Simulation summary

Compound  Space group  System  Theory  Result  experiment
tetragonal zirconium niobium telluride (ZrNbTe)  P4/nmm  -  r²SCAN+D4  mean atomic volume 23.7 A^3/atom  -
monoclinic Ac<sub>2</sub>HAsO<sub>2</sub>  Cm  -  DFT-LDA  mean atomic volume 18.9 A^3/atom  -
rhombohedral HfAsPS<sub>2</sub>  R3m  -  r²SCAN+rVV10  formation energy from the elements -1.03 eV per atom  -
Li2CN2  I4/mmm  -  GGA-PBE  incompressibility 49 GPa  -
BaLaPS  P4/nmm  -  r²SCAN+rVV10  formation energy from the elements -2.08 eV per atom  -
LaScF6  C2  -  r2SCAN meta-GGA  D<sub>calc</sub> 4.78 g/cm³; signed distance to the hull of all other phases (positive above) 84 meV atom⁻¹; energy of cohesion 5.95 eV per atom  -
2H-molybdenum(IV) telluride  -  -  GGA-PBE  D<sub>calc</sub> 6.94 g/cm³; signed distance to the hull of all other phases (positive above) -75 meV atom⁻¹; energy of cohesion 3.98 eV per atom  density = 7.7 g/cm³, cohesive energy = 4.05 eV per atom (heats of formation)
monoclinic zirconium(IV) oxide  -  -  GGA-PBE  D<sub>calc</sub> 5.67 g/cm³; signed distance to the hull of all other phases (positive above) -325 meV atom⁻¹; energy of cohesion 7.57 eV per atom  density = 5.82 g/cm³ (baddeleyite, mineral), cohesive energy = 7.63 eV per atom (monoclinic, atomization enthalpy at 298 K, thermochemical cycle)
full-Heusler GaMnCo<sub>2</sub>  -  double counting: fixed, kelvin: 600  PBEsol+DMFT at 600 K with a fixed double counting  magnetic-ion PDOS normalized to the total DOS at the poorer DMFT gap edge (0 when the gap is absent or determined by a wide band) 0.0 %  -
trigonal Li<sub>7</sub>SiSb  P3m1  -  r²SCANh  net spin moment 0.00 μB per atom  -
orthorhombic Ba<sub>3</sub>GeCl<sub>2</sub>  Fddd  NM calculation  HSEsol  computed energy gap 0.39 eV  -
CsMg2Zn2P3  Pmmm  -  r2SCAN meta-GGA  mean atomic volume 23.2 A^3/atom  -
orthorhombic KO6Ti2V  Cmcm  -  r²SCAN+rVV10  incompressibility 78 GPa  -
monoclinic VBr<sub>3</sub> (vanadium tribromide)  C2/c  -  r²SCAN+U+rVV10  largest local moment 1.79 Bohr magnetons; volume magnetization μ<sub>0M</sub> 0.00 T; energy of the lowest non-ferromagnetic order relative to the ferromagnetic state -37.4 meV per magnetic atom  -
trigonal sodium nickel nitride (Na<sub>2</sub>NiN)  P-3m1  -  r2SCAN meta-GGA  D<sub>calc</sub> 3.20 g/cm³; signed distance to the hull of all other phases (positive above) 19 meV atom⁻¹; energy of cohesion 3.06 eV per atom; D(E<sub>F</sub>) 0.26 per eV per atom  -
orthorhombic CaCO<sub>3</sub> (calcium carbonate)  Pnma  -  GGA-PBE  net spin moment 0.00 μB per atom  -
monoclinic strontium indium tantalum oxide (Sr<sub>2</sub>InTaO<sub>6</sub>)  C2/m  -  HSE06 hybrid DFT  formation energy from the elements -2.77 eV per atom  -
hexagonal TaBa<sub>3</sub>As<sub>3</sub>Te  P6<sub>3</sub>22  NM calculation  r2SCAN meta-GGA  computed energy gap 0.11 eV  -
tetragonal rubidium strontium chloride (RbSr<sub>2</sub>Cl<sub>5</sub>)  I4/mcm  -  r²SCAN+rVV10  net spin moment 0.00 μB per atom  -
trigonal strontium zinc phosphide (SrZn<sub>2</sub>P<sub>2</sub>)  P-3m1  -  LAK  formation energy from the elements -0.85 eV per atom  -
monoclinic lutetium zinc fluoride (LuZnF<sub>5</sub>)  P2/c  -  GGA-PBE  mean atomic volume 13.3 A^3/atom  -
LuMgPd  P-62m  -  r2SCAN meta-GGA  incompressibility 82 GPa  -
monoclinic silver iron chromium fluoride (AgFeCrF<sub>7</sub>)  Cc  -  r²SCAN+rVV10  mean atomic volume 12.4 A^3/atom  -
hexagonal Li-Lu-Ga compound LiLuGa<sub>4</sub>  P-6m2  -  r2SCAN meta-GGA  formation energy from the elements -0.52 eV per atom  -